AsBaCuF (#129); PBEsol; D(E) averaged from about 0.2 eV below to about 0.2 eV above EF 0.342 states/eV per atom; shear modulus (VRH average) 30.70 GPa; VRH-averaged elastic modulus E 79.34 GPa; elastic stiffness constant C11 124.1 GPa; elastic stiffness constant C12 27.96 GPa; elastic stiffness constant C13 48.68 GPa
InPd3Zn2 (#123), -3.6% uniaxial strain parallel to [100]; r²SCAN; D(E) averaged from about 0.2 eV below to about 0.2 eV above EF 0.286 states/eV per atom; strain-induced change in total energy 1.242 meV per atom; longitudinal stress in uniaxial tension (+) or compression (−) -1.701 GPa